Simulation summary

antimony trisulfide in P2₁/m was studied in DFT (LDA), where its mean electron effective mass equals 0.24 m_e. Ti2Fe in I4/mmm was studied in optB88-vdW (remark: doubtful: it includes the strain energy of another functional's geometry), where its formation energy equals -0.30 eV/atom. HfMo₂Se₆ in C2/m was studied in SevenNet-0 (machine-learned potential) (remark: doubtful: it includes the strain energy of another functional's geometry), where its formation energy equals -0.85 eV/atom. Al5SiS4 in I4/m (at 8 GPa) was studied in DFT-PBEsol, where its lattice constant a equals 7.894 Å, its lattice constant c equals 4.970 Å, its density equals 3.123 g/cm³, its mean distance to the nearest neighbour equals 2.463 Å, its shortest distance from Al to its first shell of neighbours equals 2.456 Å and its longest distance from Al to its first shell of neighbours equals 2.548 Å. Within DFT-PBEsol, Ni₇Ag₂Ru₃ in P3m1 is found to have a density of 10.42 g/cm³, a mean distance to the nearest neighbour of 2.495 Å, a lattice constant a of 2.630 Å, a lattice constant c of 24.74 Å and a mean distance from the Ni site to its 12 nearest neighbours of 2.581 Å. C10H2I2O2S2 in P21/c (at 1.5 GPa) was studied in HSE06+D3(BJ) (remark: doubtful), where its mean electron effective mass equals 2.15 m_e. TaMo in Pm-3m was studied in DFT-PBEsol, where its volume equals 16.3 Å³/atom. Within SevenNet-0 (machine-learned potential), La3CuSnS7 in P63 is found to have a formation energy of -1.55 eV/atom. wurtzite HgS in P63mc was studied in DFT (LDA) (remark: doubtful: it includes the strain energy of another functional's geometry), where its energy relative to the P3221 structure equals -10.56 meV/atom. Within DFT (LDA), Ag₄PdCa₅ in P4/mmm is found to have a density of states within about 0.2 eV of the Fermi level of 0.586 states/eV per atom. InCs₂F₅ in P4/mmm (+1.5% (001) biaxial strain) was studied in DFT-r2SCAN, where its energy relative to the unstrained cell equals 0.364 meV/atom and its mean in-plane stress, positive in tension equals 0.493 GPa. Within mBEEF, a 2D sheet of molybdenum ditelluride (ε_biax = +0.8% in plane) is found to have a work function of 4.88 eV.